| compound | space group | system | functional | result |
|---|---|---|---|---|
| tetragonal AlY₂MgN | #123 | neutral magnesium-on-yttrium antisite defect, 40-atom cell, from the pure elements | r2SCAN | formation energy 1.61 eV |
| tetragonal PtCo₂FeN | #123 | - | r2SCAN | density of states within about 0.4 eV of the Fermi level 0.568 states/eV per atom; spin polarisation near the Fermi level -67.97 %; largest spin moment on one atom 2.918 μB |